Calculated properties

formula, symmetry, case, theory, remark, result
baddeleyite-type HfO2, -, "pair made of the H interstitial and substitutional Al on the Hf site, total magnetic moment 1 μB for q = -1 and 0 μB for q = -2, metastable configuration at q = -1", HISS, one charge is never the lowest (negative U); it has rearranged away from the named sites; the host also self-traps holes; such values missed their lab check, vertical emission energy for radiative capture of a hole by the defect in charge state -2 1.51 eV; Franck-Condon photoionization energy for hole release from charge -1 5.47 eV
β-Si3N4, P63/m, "Cd on Si's site, net spin 2 μB at charge 0 and 1 μB at charge -1", HISS, the spin is unsure; such values missed their lab check, classical (Franck-Condon) emission energy for radiative electron capture at charge 0 4.58 eV; optical ionization energy (vertical) for electron detrapping from charge -1 6.29 eV; vertical emission energy for radiative capture of a hole by the defect in charge state -1 0.34 eV; Franck-Condon photoionization energy for hole release from charge 0 2.04 eV